Simulation summary

According to RPBE ΔSCF on r²SCAN+rVV10 geometries, a surface Mo atom (bonded to O and 10 Mo, and to 2 C of the adsorbate; 1.1 Å below the adsorbate-free surface's top heavy atom) beside intact adsorbed C2H4 on Mo(110) surface with a 1/2 ML (2×1) oxygen overlayer in threefold sites (θ = 0.89 nm⁻²) (remark: a bond of the surface opens) has a Mo 3d5/2 core-level binding energy relative to E<sub>F</sub> (calibrated against one experimental peak) of 228.03 eV and a Mo 3d5/2 CLS relative to the substrate component of 0.14 eV.